First-principles data

| crystal | case | functional | remark | ¹¹⁵In quadrupolar coupling constant C_Q [MHz] |
|---|---|---|---|---|
| amorphous indium gallium zinc oxide with an atomic ratio of In:Ga:Zn = 2:2:1 | In atom (bonded to 5 O at 2.09 to 2.22 Å), non-defective cell, melt-quench realization 1 | LAK on r2SCAN geometries | such values missed their lab check, which had only other elements; a learned potential made the glass | -159 |
| amorphous indium gallium zinc oxide with an atomic ratio of In:Ga:Zn = 5:1:6 | In atom (bonded to 5 O; 3.02 Å from the defect) at interstitial H (charge -1; as a hydroxyl; nearest metals Zn at 2.4 Å, Ga at 2.5 Å, Zn at 2.6 Å, In at 2.8 Å and In at 3.0 Å) | LAK on r2SCAN geometries | such values missed their lab check, which had only other elements; a learned potential made the glass; it may ionize in a larger cell; metals trap two of the electrons, and in HSE06 such forms are almost never as stable as charge +1 | 224 |